Simulation summary

wurtzite GaN (P63mc), B on Ga's site next to Mg on Ga's site, charge -1, C1 symmetry, local vibrational mode: the 4th highest of 8, in a phonon gap | DFT (r2SCAN) (remark: its lab check passed, but had no case like this) | ω_harm: 524 cm-1
Σ13 (31-40)[0001] symmetric tilt grain boundary in hcp Zr | DFT (r2SCAN) (remark: not checked against measurements) | ideal brittle fracture energy of the perfect lattice on the GB planes: 3.62 J/m²
non-crystalline In-Zn oxide of metal composition In:Zn = 1:5, Zn atom (bonded to 4 O; 2.85 Å from the defect) at interstitial H (charge -1; as a hydroxyl; nearest metals Zn at 2.3 Å, Zn at 2.3 Å, In at 2.5 Å, Zn at 2.6 Å and Zn at 2.6 Å) | LAK on r2SCAN geometries (remark: such values missed their lab check; a learned potential made the glass; it may ionize in a larger cell; metals trap two of the electrons, and in HSE06 such forms are almost never as stable as charge +1; includes a lasting rearrangement of the glass) | nuclear quadrupole coupling constant C_Q of ⁶⁷Zn: -22.5 MHz
sinoite (disilicon dinitride oxide), P-H pair (P_Si–H_i), charge +1, spin 1/2, about C1 symmetry, nucleus: H with 2 O at 2.40 to 2.44 Å and 2 N at 2.52 to 2.54 Å, part of the defect and with the most spin | DD-PBE0 on HSE06 geometries (remark: this charge is never the stable one) | isotropic ¹H HFCC a_iso: 1423 MHz | T(¹H) (A∥ = A_iso + 2T): 0.78 MHz | Voronoi atomic spin population ρ: 0.861 electrons
Al(N(CH3)2)2Cl adsorbed on the Al/Co-terminated CoAl(110) surface | optB88-vdW//rev-vdW-DF2 (remark: the same calculation in rev-vdW-DF2 missed its lab check on binding energies) | free energy of adsorption with harmonic vibrational contributions at 200 °C and 10 Pa: -1.18 eV | free energy of adsorption with harmonic vibrational contributions at 300 °C and 10 Pa: -0.86 eV | free energy of adsorption with harmonic vibrational contributions at 400 °C and 10 Pa: -0.55 eV
missing O atom near the interface of amorphous HfO2 with amorphous InGa3Zn2O8, interface 1, depth 5.0 Å into a-InGa3Zn2O8, CN(Ga) = 2, CN(Zn) = 1 | HISS (remark: one site in one model; includes a wider rearrangement of the stack; a lower structure may be missing; the same calculation in HSE06 missed its lab check) | Hubbard U of the defect level, U_eff, with q = +1 as the middle charge state: -1.98 eV
vacant O site near the interface of (001)-oriented monoclinic HfO2 on amorphous SiO2, 0.7 Å into the monoclinic HfO2 from interface 1, total charge +1, reaction: H in the O vacancy → the vacancy + H on a nearby anion | r2SCAN + harmonic transition-state theory (remark: one path at one site in one model; only H's modes are counted; no tunnelling; not checked against measurements) | deuterium kinetic isotope effect (k_H/k_D) on the forward rate constant at 125 °C: 0.7 | deuterium kinetic isotope effect (k_H/k_D) on the forward rate constant at 400 °C: 0.9
a single Co adatom on Ir(111) | transition-state theory on RPBE (remark: the same calculation in r2SCAN+rVV10 missed its lab check on barriers; the prefactor is assumed, and may be tenfold off) | site-to-site jump frequency per path along the easiest direction at 25 °C: 1.3e+09 s⁻¹ | site-to-site jump frequency per path along the easiest direction at 100 °C: 9.1e+09 s⁻¹ | site-to-site jump frequency per path along the easiest direction at 250 °C: 8.9e+10 s⁻¹ | site-to-site jump frequency per path along the easiest direction at 400 °C: 3.3e+11 s⁻¹
gas-phase dissociative ionization e⁻ + Si2Me6 → SiMe2(SiMe3) + CH3⁺ + 2 e⁻ | B2GP-PLYP-D3(BJ)//ωB97X-D3(BJ) (remark: not checked against measurements) | thermochemical onset at 0 K: 13.43 eV
a-La2O3 on a-SiO2, Si atom (bonded to 4 O at 1.59 to 1.63 Å; 2.1 Å into the amorphous SiO2 from the interface) in a stack | PBEsol ΔSCF on HSE06 geometries (remark: atoms' shifts narrowly missed their lab check; one small model of the interface; the frozen core made Si's shifts 12% too large in test molecules) | E_B − ⟨E_B⟩ for Si 2p (average taken inside the amorphous SiO2): -0.41 eV | Si 2p binding energy shift without final-state screening, measured from the average line inside the amorphous SiO2: -0.27 eV | electronic relaxation contribution to the Si 2p BE shift from the average over interior silicon atoms of the amorphous SiO2: -0.14 eV
the gas-phase dissociative electron attachment e⁻ + TaCl4(OAc) → TaCl4 + OAc⁻ | ωB97M-V//ωB97X-D3(BJ) (remark: not checked against measurements) | thermochemical onset at 0 K: 1.09 eV
peroxide center from intrinsic hole trapping (q = +2) in amorphous indium-gallium-zinc oxide with a metal atom ratio of 2:3:1, VBM-site average | DFT (r2SCAN) (remark: a learned potential made the glass; not checked against measurements, and a related check on crystals missed) | (2+/0) charge transition level below the CBM: 1.65 eV | (2+/0) charge transition level above the VBM: -0.07 eV
the gas-phase reaction Ca(nacnac)2 → Ca(nacnac) + nacnac, nacnac: N,N'-dimethyl-2,4-pentanediiminato | ωB97M-V//PBE0-D3(BJ) (remark: not checked against measurements) | bond dissociation enthalpy (BDE) at 298 K: 429.3 kJ/mol | reaction Gibbs energy, Δ_rG, at T = 298 K and p = 1 bar: 368 kJ/mol | reaction Gibbs energy, Δ_rG, at T = 500 K and p = 1 bar: 324 kJ/mol | reaction Gibbs energy, Δ_rG, at T = 700 K and p = 1 bar: 280 kJ/mol
a-HfO2 with a surface OH coverage of 6.7 per nm², reaction OH* + pyrrole → NC4H4* + H2O, in-plane cell area 1.19 nm² | optB88-vdW//r2SCAN+rVV10 (remark: not checked against measurements; one patch of a glass that a learned potential made) | ΔE_rxn (separated reactants → adsorbed products): -0.37 eV | reaction energy including product desorption, relative to the separated reactants: 0.67 eV | annealed-surface reaction energy, separated reactants to separated products: 0.19 eV | E_des of the gaseous product: 1.04 eV
electron-induced ion-pair dissociation of gaseous MoH(CO)4 into CO⁺ and MoH(CO)3⁻ | ωB97M-V//ωB97X-D3(BJ) (remark: not checked against measurements; unsure, as CCSD(T) disagrees) | thermochemical onset at 0 K: 12.84 eV
surface dissociation step AlH(CH3)F* + * → Al(CH3)F* + H* on Al/Ir-terminated IrAl(110) | RPBE//rev-vdW-DF2 (remark: a bond is so stretched that an adsorbate may be little more than its pieces; no saddle was found on the path) | ΔE_max of the proposed path vs. adsorbed reactant: 0.22 eV
baddeleyite (zirconia), vacant O site (VO), O site type: 4 × Zr at mean 2.21 Å, spin polarization 1 μB at q = +1 and 0 μB at q = 0, metastable minimum used for q = +1 | DFT (r2SCAN) (remark: such values missed their lab check) | relaxation energy in charge state +1, from the equilibrium geometry of charge state 0: 0.83 eV | dimensionless Huang–Rhys coupling constant S for the defect relaxing in charge state +1 from its charge 0 geometry: 19 | effective harmonic phonon energy of the q = +1 potential energy curve in the +1/0 configuration coordinate diagram: 34 meV | relaxation energy in charge state 0, from the equilibrium geometry of charge state +1: 0.81 eV | dimensionless Huang–Rhys coupling constant S for the defect relaxing in charge state 0 from its charge +1 geometry: 19 | effective harmonic phonon energy of the q = 0 potential energy curve in the +1/0 configuration coordinate diagram: 35 meV
pristine (100) surface of TiN, reaction [C4H9O3P]H* + Hf(NMe2)4 → [C4H9O3P]Hf(NMe2)3* + HNMe2 (Hf(NMe2)4 = tetrakis(dimethylamido)hafnium) at a full inhibitor layer of butylphosphonic acid (bound by BuPO3H2 → PC4H10O3* + ½ H2; 5.6 per nm²), supercell area 1.78 nm², p_gas = 10 Pa | transition-state theory on r2SCAN+rVV10 (remark: not checked against measurements; from a constrained structure, not a true saddle; with estimated vibrations) | log10 of the fraction of impinging molecules that react at 250 °C: -68.3
Si4O5N2 (amorphous), one NO molecule, at one cell's bottleneck, in a ring of 8 Si, 3 N and 5 O atoms, centred 1.97 Å from the nearest atom of the undisturbed glass, closest contact O to O 2.41 Å, at the transition state | r2SCAN+rVV10 (remark: a learned potential made the glass; the search can miss sites where the gas takes an electron or reacts) | molecular Bader charge: -0.04 e | spin population on the molecule normalised to that of the free molecule: 0.95 | molecular bond length: 1.162 Å | Δr_max of the host atoms: 0.54 Å | host strain energy: 0.41 eV
the aqueous cleavage of the Si-N bond of Si(NH2)3-NH2 (a cluster model of silicon nitride) by HF with acetic acid, 3 further explicit waters, etchant at 1 mol/L, its parts already together, associative path | r2SCAN-D4/SMD//B3LYP-D4 (remark: this method missed its lab check; ωB97M-V's Si-N barriers are far below those from measured etch rates) | effective activation Gibbs energy at 25 °C (maximum rise above the lowest preceding minimum, reactants and off-path minima included): 38.9 kJ/mol | log10 of the Eyring rate constant per bond (s⁻¹) at 25 °C and 1 M preassociated etchant: 6.0
electron-induced ion-pair dissociation of gaseous Fe(C2H4)(CO)3 into CO⁺ and Fe(C2H4)(CO)2⁻ | ωB97M-V//ωB97X-D3(BJ) (remark: not checked against measurements; a ground state's spin is unsure; spin-contaminated) | thermochemical onset at 0 K: 13.89 eV
one Ir atom on free-standing monolayer 1H-MoS2 with O in place of one S of the upper face, where it lands from above | r2SCAN+rVV10 (remark: this method missed its lab check) | height above the mid-plane of the sheet: 2.69 Å
dissociation step H2* → 2H* on the silicon-terminated (011) surface of IrSi (indexed with b < a < c) | rev-vdW-DF2 (remark: the saddle is mainly another motion than the bond's breaking) | r‡(H–H), breaking bond: 0.79 Å | transition-state imaginary-mode wavenumber with immobile slab atoms, sign dropped: 466 cm-1 | total net Bader charge of the adsorbed species in the TS geometry: 0.01 e | ΔE_ZPE‡ for the forward reaction: 0.01 eV
gallium phosphide, Ti-vacancy pair (TiGa–VGa), ground-state configuration along the migration path | hybrid DFT (HSE06) (remark: not checked against measurements) | Ω_rel for q = -2 with E_F at the valence-band maximum: -7.2 Å³ | relaxation volume in charge state -2 with the Fermi level at the conduction band minimum: -0.8 Å³